- Si(100)-(2×1) surface with all dimers doubly occupied by Br (one per dimer atom), one impact of a neutral 25 eV Xe atom, incident along the surface normal, on a trajectory passing 0.93 Å from the Br atom 2.1 Å above the top and 0.70 Å from the Si atom at the top, substrate at 0 K: r2SCAN molecular dynamics (remark: not checked against measurements; one trajectory, not a mean) final kinetic energy of the scattered Xe atom 2.49 eV, energy ratio E_1/E_0 of the scattered Xe projectile 10.0 %, angle of reflection θ_r of Xe relative to the normal 14 degrees, lab-frame scattering angle of reflected Xe w.r.t. its incident direction 166 degrees